First-principles data

At the r2SCAN+rVV10 level, cubic LaS(100) deposited on orthorhombic Sb2S3(100) (remark: this method failed a lab check: work of separation) shows an ideal work of separation (W_sep) of 1.48 J/m^2.